First-principles data

cotunnite-type CaF2, ε_[010] = -1%, uniaxial by DFT (PBEsol) -> hole eff. mass (directional harmonic avg.) 2.133 m_e, strain energy 0.443 meV/atom, axial stress under uniaxial loading (tensile positive) -1.011 GPa
trigonal ordered In0.25Ga0.75Se in #156 by optB88-vdW -> hole eff. mass (directional harmonic avg.) 0.192 m_e
corundum-type In2O3 in #167 by DFT (PBE) (remark: doubtful) -> hole eff. mass (directional harmonic avg.) 1.666 m_e
LuNbO4 in P-4m2 by TPSS -> hole eff. mass (directional harmonic avg.) 1.333 m_e
ordered GeS0.5Se0.5, two-dimensional structure by revTPSS -> hole eff. mass (directional harmonic avg.) 0.323 m_e
tetragonal ordered PbTi0.5Hf0.5O3 in #123 by DFT (PBEsol) -> hole eff. mass (directional harmonic avg.) 0.424 m_e
trigonal ordered CuCl0.5Br0.5 in #156 by DFT (PBE) -> hole eff. mass (directional harmonic avg.) 0.669 m_e
rhombohedral GaAlO3 in #160 by PBE+D3(BJ) -> hole eff. mass (directional harmonic avg.) 1.255 m_e